A (110) thin film of Zn2ZrMg (thickness ≈ 9 Å, Ag substituted for the outermost Mg) was studied in DFT (PBEsol), where its work function equals 4.1 eV.